Calculated properties

## HfTi₃O₈ (P-4m2)
r2SCAN+U results
crystallographic density Dx: 5.15 g/cm^3
formation energy with respect to competing phases: 26 meV atom⁻¹